Simulation summary

With DD-r²SCANH, we obtain for monoclinic C$_{28}$H$_{32}$ZnO$_{9}$ (C2, #5) a calculated VBM–CBM gap of 5.32 eV.
With DFT-r2SCAN, we obtain for trigonal intermetallic Co$_{6}$NiTa$_{2}$V$_{2}$ (P3m1, #156) a calculated VBM–CBM gap of 0.00 eV.
With DFT-r2SCAN, we obtain for tetragonal copper gallium scandium sulfide (Cu$_{2}$GaScS$_{4}$) (I$\bar{4}$, #82) a calculated VBM–CBM gap of 1.54 eV.
Calculations on monoclinic calcium gallium oxide (CaGa$_{4}$O$_{7}$) (C2/c, #15) (+1.6% uniaxial strain along [100]) with DFT-PBEsol yield a calculated VBM–CBM gap of 2.68 eV.
With DFT-PBEsol, we obtain for Mn2S3 (R-3c) (at 3 GPa) a calculated VBM–CBM gap of 0.00 eV.
Calculations on orthorhombic Sc$_{2}$Se$_{2}$Te (Immm, #71) (-1% biaxial strain in the (001) plane) with DFT-HSE06 yield a calculated VBM–CBM gap of 1.36 eV.
Calculations on Ba3Hf2S7 (I4/mmm) with r²SCANh yield a calculated VBM–CBM gap of 1.56 eV.
Calculations on cubic Mg$_{4}$SiGeO$_{8}$ (F$\bar{4}$3m, #216) (+1.5% biaxial strain in the (001) plane) with HSE12s yield a calculated VBM–CBM gap of 6.22 eV.
Calculations on monoclinic Tl$_{5}$Br$_{4}$I (C2/m, #12) (+3% biaxial strain in the (001) plane) with DFT-HSE06 yield a calculated VBM–CBM gap of 2.69 eV.
With DD-r²SCANH, we obtain for SrPdBr6 (R-3) (+2% uniaxial strain along [1-100], other dimensions held) a calculated VBM–CBM gap of 2.10 eV.
With DD-RSH-CAM, we obtain for Li3VS3Te (R3m) a calculated VBM–CBM gap of 3.71 eV.
Calculations on Y6Ir4AgAu (I4/mmm) with DFT-PBEsol yield a calculated VBM–CBM gap of 0.00 eV.
Calculations on orthorhombic POCl$_{3}$ (Pmn2$_{1}$, #31) with HSE06+D3 yield a calculated VBM–CBM gap of 6.44 eV.
With PBEsol+D3(BJ), we obtain for tetragonal Sb$_{2}$AlP$_{2}$As (I4/mmm, #139) a calculated VBM–CBM gap of 0.00 eV.
Calculations on Ru6PtPd (Fm-3m) (on the lattice of Fe6PtPd) with DFT-HSE06 yield a calculated VBM–CBM gap of 0.00 eV.
With DFT-PBEsol, we obtain for cubic intermetallic SrPtSn (P2$_{1}$3, #198) a calculated VBM–CBM gap of 0.00 eV.